Simulation summary

1. quartz (SiO₂) [P3₂21, No. 154], fluorine interstitial, net spin moment: 1 μB for charge 0, 0 μB for charge -1: HISS mass-weighted displacement ΔQ between the charge states (0/-1) 5.31 amu^½ Å, largest displacement of an atom between the charge states (0/-1) 0.41 Å
2. unsaturated bond on a Ga atom bonded to three As atoms, close to the interface of Al₂O₃ on In₀.₅Ga₀.₅As(110), 0.8 Å into the In0.5Ga0.5As from interface 2, the lower (110) face of In0.5Ga0.5As against Al2O3, total charge +1, reaction: Ga-H + H in a bond of the channel → bare Ga + H2: DFT (r2SCAN) (remark: one path at one site in one model; the bonds that change differ from those named; not checked against measurements) forward barrier 0.85 eV, reverse barrier 1.12 eV, reaction energy (final less initial state) -0.26 eV
3. aqueous [Rh(NO3)(H2O)5]²⁺, octahedral, singlet, ligand bound by 1 O; ligand, in any protonation state: nitrate: B3LYP-D4/C-PCM with no outer waters bond length from Rh to the ligand's O 2.016 Å, shortest bond length from Rh to water 2.037 Å, longest bond length from Rh to water 2.056 Å
4. amorphous In-Ga-Zn oxide (In:Ga:Zn = 2:3:1), Ga atom (bonded to 4 O; to 5 O without the defect; 3.16 Å from the defect) at an O vacancy with one H 2.9 Å away (charge -1; as H on metal; the missing O was bonded to 2 In and 2 Ga; the metals nearest to the vacant site are Zn at 0.9 Å, In at 2.2 Å, In at 2.4 Å, Ga at 2.6 Å and Zn at 3.4 Å): DFT (r2SCAN) (remark: such values missed their lab check; a learned potential made the glass; metals trap two of the electrons, and in HSE06 such forms are almost never as stable as charge +1; the sign means little, as η is near 1) quadrupole coupling C_Q of ⁷¹Ga -10.6 MHz, field-gradient asymmetry η 0.98
5. cleavage of the Ge-H bond in GeH(GeH₃)₂-H (Ge cluster model) by aqueous NH₂O⁻, extra explicit waters: 3, etchant: 1 M, mechanism: associative: ωB97M-V/SMD//B3LYP-D4 (remark: this method missed its lab check; the change with temperature is unreliable; ωB97M-V's barriers for Ge and SiGe are far above those from measured etch rates) Gibbs energy barrier at 80 °C (largest rise from the reactants or any minimum reached first) 130.7 kJ/mol, log10 of the Eyring rate per bond in s⁻¹ (80 °C, 1 mol/L of etchant) -6.5
6. bixbyite Y₂O₃, defect pair of a silicon dopant on an yttrium site and a vacant oxygen site, charge -3, on the Y site with 6 O at 2.25 to 2.33 Å, atom: O with 1 Si at 1.77 Å and 3 Y at 2.23 to 2.35 Å, 1.8 Å from the defect: HSE06 ΔSCF on r²SCAN geometries (remark: such values missed their lab check) core-level O 1s binding-energy shift (relative to the perfect crystal) -0.28 eV
7. bare, unpassivated (10-10) AlN, C atom (bonded to O and Co) of intact adsorbed CoCp(CO)2, adsorbed at a surface density of 1.08 × 10¹⁴ per cm²: r²SCAN on r²SCAN+rVV10 geometries (remark: less sure, as electrons probably drifted into a level that the hole pulls down) Bader charge of C (with the core hole, counting its charge) 0.14 e, adsorbate's gain of Bader electrons with the core hole (which overstates the charge transfer) 0.30
8. iPrOH adsorbed on fluorinated monoclinic HfO2(001), with 7.6 bridging F per nm², coverage 0.95 per nm², intact: r²SCAN+rVV10 (remark: one of several forms of this termination; the surface is metastable, as it has a lower form) shortest bond from adsorbate O to surface Hf 2.23 Å, shortest hydrogen bond (O-H···O, from the adsorbate's H to the acceptor) 1.93 Å, largest change in C-O bond length on adsorption 0.041 Å, largest change in O-H bond length on adsorption 0.021 Å
9. a-Ga₂O₃, Ga atom (bonded to 4 O at 1.81 to 1.86 Å), defect-free quenched configuration #7: r²SCAN with semicore states (remark: such values missed their lab check; a learned potential made the glass) quadrupole coupling C_Q of ⁷¹Ga 17.9 MHz
10. W solute atom at the [1-10]-axis Σ11 symmetric tilt CSL boundary on the (332) plane of fcc Cu, solute swapped for a Cu atom 0.7 Å from the plane of the boundary, one per 1.20 nm² of boundary area: DFT (r2SCAN) (remark: this method missed its lab check) segregation energy from a substitutional site in bulk Cu (negative if bound) -0.11 eV
11. the reaction SiH3N(CH3)2* → SiH2N(CH3)2* + H* on Ru/Si-terminated CsCl-type RuSi(110) precovered with 2.1 tmm per nm², 0.97 nm² cell, tmm: trimethylenemethane: harmonic transition-state theory on r²SCAN+rVV10//rev-vdW-DF2 (remark: the same calculation in rev-vdW-DF2 missed its lab check on clean surfaces' barriers; an adsorbed state may be short-lived; it may split as it lands; may be too fast, as any rise to the separated fragments isn't counted) log10 of the forward rate constant in s⁻¹ (200 °C) 9.3, log10 of the forward rate constant in s⁻¹ (300 °C) 10.0, log10 of the forward rate constant in s⁻¹ (400 °C) 10.6
12. saddle point for the gas-phase MoCl₃F₃ + HCl → MoCl₄F₂ + HF protonolysis reaction, singlet reaction channel: ωB97X-D3(BJ) H-F distance (forming bond) 1.23 Å, H-F Mayer bond order (forming bond) 0.33